Computed values

Cl substituting for Si at the Σ5 (310)[001] symmetric tilt grain boundary in fluorite NiSi2, one solute atom per 0.92 nm² | PBEsol (remark: not checked against measurements; the solute relaxes over 1 Å off that site) | E<sub>seg</sub> at the most stable segregation site, relative to a substitutional site in bulk NiSi<sub>2</sub> (negative if bound): -1.45 eV